{"formula": "Cu2ZnSiS4", "sg": "Pmn2_1", "case": "W_Si, 1/4 substitution", "xc": "MACE-MPA-0 (machine-learned potential)", "substitution energy E_sub [eV]": 1.8}
{"formula": "Ca3Bi3As2PSeS2", "sg": "P1", "xc": "MACE-MPA-0 (machine-learned potential)", "formation energy per atom [eV atom⁻¹]": -0.9}
{"formula": "Ca2PtZn3Ga4", "sg": "P-4m2", "case": "Na_Ca, 1/8 substitution", "xc": "DFT-HSE06", "electronic DOS in a window of about ±0.4 eV centered on the Fermi energy [states/eV per atom]": 0.330}
{"formula": "TaCo6Al", "sg": "P-6m2", "case": "neutral Ta-on-Co antisite (site 2 of 2), 24-atom cell", "xc": "DFT-r2SCAN", "avg. 1NN radial relaxation around the defect (+ outward, − inward) [angstrom]": 0.070, "max. displacement of host atoms [angstrom]": 0.273}
{"formula": "Ta2BP", "sg": "P6_3/mmc", "case": "neutral P_i, relative to the pure elements, supercell of 32 atoms", "xc": "DFT-HSE06", "remark": "doubtful: it includes the strain energy of another functional's geometry", "defect formation energy [eV]": 3.7}
{"formula": "Na3LiCa4Tl4Sn4", "sg": "P-43m", "xc": "DFT-r2SCAN", "remark": "doubtful: the k-mesh, or the interpolation on it, may be too coarse", "average nearest-neighbor distance [angstrom]": 3.179, "Na–neighbour distance averaged over the 8 closest atoms [angstrom]": 3.352, "Li–neighbour distance averaged over the 8 closest atoms [angstrom]": 3.089}
{"formula": "Y2RuIr3Si4", "sg": "C222", "case": "In substituting for Si (site 2 of 3), 1 in 12", "xc": "DFT-HSE06", "electronic DOS in a window of about ±0.4 eV centered on the Fermi energy [states/eV per atom]": 0.377}
{"formula": "CaRhSn2", "case": "slab model of the (001) surface, ca. 15 Å thick, outermost tin exchanged for indium", "xc": "SCAN+rVV10", "remark": "doubtful", "electronic DOS in a window of about ±0.2 eV centered on the Fermi energy [states/eV per atom]": 0.479}
{"formula": "PdAuAg6", "sg": "P-6m2", "xc": "DFT-r2SCAN", "cell length a [angstrom]": 5.747, "c [angstrom]": 4.752}
{"formula": "InAuZrTe3", "sg": "P21/m", "case": "(010) surface, 4.1 Å film", "xc": "DFT-HSE06", "EA [eV]": 4.0}
{"formula": "Ga3NPAs", "sg": "Imm2", "xc": "MGGAC", "direction-averaged hole mass mh (harmonic mean) [m0]": 0.226}
{"formula": "(100) SrS3 surface", "sg": "P-42_1m", "case": "16.6 Å thick", "xc": "DFT-PBEsol", "EA [eV]": 4.1}
{"formula": "TiAuAl", "case": "slab model of the (11-20) surface, thickness: approx. 9 Å", "xc": "DFT-HSE06", "calculated bandgap energy [eV]": 0.0}
{"formula": "Zr2CuGe4", "sg": "Cmcm", "case": "Al_Ge (site 2 of 4), 6.25% Al doping", "xc": "DFT-HSE06", "electronic DOS in a window of about ±0.4 eV centered on the Fermi energy [states/eV per atom]": 0.275}
{"formula": "PtGe2", "sg": "Pnnm", "xc": "DFT-HSE06", "remark": "doubtful: it includes the strain energy of another functional's geometry", "formation energy per atom [eV atom⁻¹]": -0.4}
{"formula": "Ta6Al7", "sg": "R-3m", "xc": "DFT-r2SCAN", "cell length a [angstrom]": 5.114, "c [angstrom]": 27.64, "crystallographic density Dx [g/cc]": 10.14, "average nearest-neighbor distance [angstrom]": 2.632, "minimum nearest-neighbour distance [angstrom]": 2.526}